Calculated properties

Compound; Symmetry; Case; Theory; Remark; Density of states within about 0.2 eV of the Fermi level [states/eV per atom]
Ca4Cu3AuGa2; Cm; +2% biaxial strain in the (001) plane, other dimensions held; rev-vdW-DF2; -; 0.535
Ag3InSnBi; R3; -; OFR2; doubtful; 0.299